Calculated properties

HISS+SOC run on CaBiBS4 (C2/m) finished: calculated bandgap = 2.86 eV
DFT-LDA run on SnAsSe3 (P63mc, hexagonal), isolated sheet, N = 2 layers (remark: doubtful) finished: work function φ = 5.08 eV